Computed values

Q: What does RPBE//r2SCAN+rVV10 give for the etch step HF(g) → F (on 1 Zn) + H (on 1 O) (HF splitting its H-F bond, starting over Zn and O) on bare a-InGaZnO$_4$ (in-plane supercell area: 1.16 nm2) (remark: not checked against measurements; one patch of a glass that a learned potential made)?
A: The adsorption energy of the reactant in the initial state, negative when bound is -0.21 eV, the ΔE$_{rxn}$ (separated reactants → product) is -1.19 eV and the ΔE of the same dissociation (separated reactants → most stable product found, not necessarily bonded as written) is -1.29 eV.